Calculated properties

We ran LDA on tetragonal TaSTe (space group I-4m2) (remark: doubtful) and found that its density of states within about 0.4 eV of the Fermi energy is 0.632 states/eV per atom.
We ran PW91 on orthorhombic HgZnAu<sub>2</sub>Ca<sub>3</sub>Sr<sub>3</sub> (space group Amm2) and found that its density of states within about 0.4 eV of the Fermi energy is 0.698 states/eV per atom.
When a neutral Ag vacancy (site 2 of 3) in Ag3Cu3Sn2 (space group Pm) (32-atom cell) is calculated with r²SCAN, the density of states within about 0.4 eV of the Fermi energy is 0.271 states/eV per atom.
We ran PBEsol on tetragonal CSi<sub>7</sub> (space group P-4m2) and found that its density of states within about 0.4 eV of the Fermi energy is 0.091 states/eV per atom.